Simulation summary

Task: estimate the r2SCAN ΔSCF on r2SCAN+rVV10 geometries result for a Ta atom (in Cl4Ta; bonded to 4 Cl, and to 2 O of the surface) of reacted TaCl5 (split into Cl4Ta (on Hf and O) and Cl (on Hf)) on bare monoclinic-phase HfO2 (001) substrate (at a coverage of 0.95/nm²) (remark: its lab check passed, but had no case like this; the surface is metastable, as it has a lower form; its calibration, in a metal, may not carry over; other products may be lower; less sure for a transition metal in a compound).
Answer: Ta 4f7/2 core ionization energy (relative to the vacuum level of the surface with no adsorbate, calibrated using one experimental peak) 32.30 eV

Task: estimate the r2SCAN ΔSCF on r2SCAN+rVV10 geometries result for a surface Ta atom (bonded to 10 Ta, and to N of the adsorbate; 0.3 Å above the adsorbate-free surface's top heavy atom; one of 2 alike) beside intact adsorbed SiMe2(NMe2)2 on bare Ta(110) (coverage 0.81 per nm²) (remark: its lab check passed, but had no case like this; at best metastable, as a reacted form is lower).
Answer: Ta 4f7/2 core-level binding energy (CLBE, Fermi-level reference, aligned to one measured peak) 22.25 eV, XPS chemical shift of Ta 4f7/2 from the substrate component 0.68 eV, initial-state part of BE(Ta 4f7/2) − BE(substrate Ta 4f7/2) 0.79 eV and Ta 4f7/2 XPS shift due to final-state effects, measured from the substrate's own peak -0.11 eV

Task: estimate the RPBE ΔSCF on r2SCAN+rVV10 geometries result for a surface Ta atom (bonded to 5 N, and to Cl and W of the adsorbate; 0.4 Å below the adsorbate-free surface's top heavy atom; one of 2 alike) beside intact adsorbed WCl5 on distorted form of the adsorbate-free c-TaN(100) surface (at a coverage of 0.65/nm²) (remark: its lab check passed, but had no case like this; the thin slab distorts; the surface is metastable, as it has a lower form; the slab is probably too thin, so it may be 0.4 eV off; its calibration, in a metal, may not carry over).
Answer: Ta 4f7/2 core-level binding energy (CLBE, Fermi-level reference, aligned to one measured peak) 23.90 eV

Task: estimate the r2SCAN ΔSCF on r2SCAN+rVV10 geometries result for a Ta atom (bonded to 4 N, and to Ir of the surface) of intact adsorbed Ta(NtBu)(NEt2)3 on pristine Ir(111) (at a coverage of 0.63/nm²) (remark: its lab check passed, but had no case like this; its calibration, in a metal, may not carry over; less sure for a transition metal in a compound).
Answer: Ta 4f7/2 core-level binding energy (CLBE, Fermi-level reference, aligned to one measured peak) 23.91 eV